First-principles data

formula & space group & functional & remark & magnetization M [μB per atom] \\
\hline
CuF (copper(I) fluoride) & #152 & r2SCAN+D4 & - & 0.0 \\
Ru2ZnB2 & I41/amd, tetragonal & r2SCAN & - & 0.0 \\
intermetallic Mg$_3$MnNi$_2$ & #227 & r2SCAN & the magnetic order is undecided & 0.6 \\
intermetallic SmPdHg & #189 & PBE & 4f moments left out & 0.0 \\